r²SCAN gives Al₅Co₂Ru₃ (No. 166) (12 GPa) a volume of 11.9 Å³/atom. LDA predicts that CrIn₂Ir₂NiTi₂ (No. 115) has an orbital moment of the most magnetic element of 0.032 μ_B, an isotropic Poisson ratio (VRH) of 0.365, a polycrystalline longitudinal sound velocity of 4.981 km s⁻¹, a transverse acoustic velocity vT in polycrystalline form of 2.296 km s⁻¹ and a Debye temperature derived from elastic moduli of 315.6 K.